Simulation summary

## Ru/Ta(110) (single adatom, 1.5% biaxial tensile strain)
r2SCAN+rVV10 results
distance to the nearest Ta atom (at its lowest site): 2.41 Å
height above the clean surface's outermost atom (at its lowest site): 1.68 Å
Bader charge (at its lowest site): -1.02 e
magnitude of its Hirshfeld spin moment (at its lowest site): 0.00 μB

## isolated Sb atom adsorbed on the bare Ta termination of θ-TaN(0001)
rev-vdW-DF2 results
distance to the nearest Ta atom (at the easiest hop's saddle): 2.74 Å
height above the clean surface's outermost atom (at the easiest hop's saddle): 2.30 Å
Bader charge (at the easiest hop's saddle): -0.47 e
magnitude of its Hirshfeld spin moment (at the easiest hop's saddle): 0.00 μB